Computed values

RPBE//r²SCAN+rVV10 gives the reaction Zr* + 4 F* + 4 Si(CH3)3(OCH3)(g) → Zr(OCH3)4(g) + 4 SiF(CH3)3(g) at the added Zr atom (originally bonded to 6 F) on β-ZrF4(100) + 1 ZrF4 unit (surface area of 1.54 nm² per cell) (remark: r2SCAN+rVV10 missed its lab check on which materials etch) an overall reaction energy per removed atom of -0.54 eV.
ωB97M-V//r²SCAN+rVV10 predicts that the etch reaction SnF4(s) + Hdmae(g) → SnF3(dmae)(g) + HF(g) (dmae = 2-dimethylaminoethoxide) of SnF4 bulk (I4/mmm) (remark: only r2SCAN+rVV10 has a lab check's verdict) has an overall reaction energy per removed atom of 1.12 eV.
rev-vdW-DF2//r²SCAN+rVV10 gives the reaction Al* + 3 F* + 2 NMe3(g) → Al vacancy + AlF3(NMe3)2(g) at a top Al atom (originally bonded to 6 F) on six-coordinate site of α-AlF3(01-12) (surface area of 1.92 nm² per cell) (remark: not checked against measurements) an overall reaction energy per removed atom of 2.01 eV.